With r2SCAN+rVV10, we obtain for LaCuS2 (P21/c) an energy of formation of -1.71 eV/atom.
Calculations on In2GaAlO6 (P-6m2, #187) with r2SCAN yield an energy of formation of -2.26 eV/atom.
With r2SCAN, we obtain for Os2Rh (Cmcm, #63) an energy of formation of 0.01 eV/atom.
Calculations on Li3Ge4Cl11 (C2) with r2SCAN+D4 yield an energy of formation of -1.28 eV/atom.
Calculations on Ca2RuO4 (Cmce, #64) with r2SCAN yield an energy of formation of -2.37 eV/atom.
Calculations on Y2ScIr5Si2 (P4/mbm, #127) with r2SCAN yield an energy of formation of -1.03 eV/atom.
Calculations on BaCuF (R-3m, #166) with r2SCAN yield an energy of formation of -2.00 eV/atom.
With r2SCAN+rVV10, we obtain for Ti2O4·3H2O (C2, #5) an energy of formation of -1.96 eV/atom.